Computed values

r²SCAN gives Nb₂Sn in I4/mmm, no. 139 a near-Fermi-level density of states (DOS, window half-width ≈ 0.2 eV) of 0.438 states/eV per atom and a Fermi velocity averaged over the Fermi surface of 4.712 10⁵ m/s. PBEsol predicts that a ScTi₃In₃(0001) slab in P6₃/m, no. 176 (thickness t = 9.4 Å) has a near-Fermi-level density of states (DOS, window half-width ≈ 0.2 eV) of 1.257 states/eV per atom. PBEsol gives the (010) surface of Pd2B in Pnnm (10.2 Å film) a near-Fermi-level density of states (DOS, window half-width ≈ 0.2 eV) of 0.292 states/eV per atom. r²SCAN gives a Sc₂Cu₂Sn(110) slab in Cmmm, no. 65 (thickness t = 3.9 Å) (remark: doubtful) a near-Fermi-level density of states (DOS, window half-width ≈ 0.2 eV) of 0.985 states/eV per atom.